Computed values

We ran LAK on sodium carbide [Fm-3m] (remark: doubtful: it includes the strain energy of another functional's geometry) and found that its relative energy E_rel (reference: I41/acd structure) is 2521 meV atom⁻¹.